DFT results

DFT (r2SCAN) predicts that the H$_\text{i}$–H$_\text{i}$ center in hexagonal La$_{2}$O$_{3}$ (C2h center carrying a charge of 0) has a H-H bond distance at the defect site of 0.746 angstrom and a net μ$_{spin}$ of 0 μ_B.
r²SCAN ΔSCF gives an O atom (neighbours Zn at 1.93 Å (which has 3 O), In at 2.03 Å (5 O), In at 2.11 Å (5 O); 3.52 Å from the defect) at an O vacancy holding one H (charge +1; as H on metal; the missing O was bonded to 3 In and 1 Zn; nearest metals In at 2.2 Å, In at 2.3 Å, Zn at 2.7 Å, In at 2.7 Å and Zn at 3.6 Å) in amorphous In-Ga-Zn-O (In:Ga:Zn = 10:1:1) (remark: not checked against measurements; a learned potential made the glass; without the cell's charged background, about 0.2 eV higher per unit of positive charge) a XPS chemical shift ΔE$_{b}$ of the O 1s level relative to its mean in the defect-free film of 0.28 eV.